{"compound": "anatase TiO2 with 4 Zn for Ti and 8 Sb for Ti in 12 formula units", "system": "lowest arrangement found, stress-free", "method": "HSE06 on r2SCAN+rVV10 geometries", "remark": "the same calculation in r2SCAN+rVV10 missed its lab check; these methods wrongly put other TiO2 phases below rutile", "total-energy difference (this phase minus rutile) [meV per formula unit]": 296.8}